First-principles data

| Formula | Space group | Theory | Polycrystalline longitudinal sound velocity [km/s] | Polycrystalline transverse sound velocity [km/s] | θ_D from the elastic constants C_ij [K] |
|---|---|---|---|---|---|
| MnCuSeI | P3m1 | r²SCAN+rVV10, from the elastic constants | 2.75 | 1.42 | 155 |